Computed values

optB88-vdW gives the (010) surface of orthorhombic PdTa<sub>2</sub> (Fmmm) (film 12.8 angstroms in thickness) a calculated band gap E<sub>g</sub> of 0.00 eV.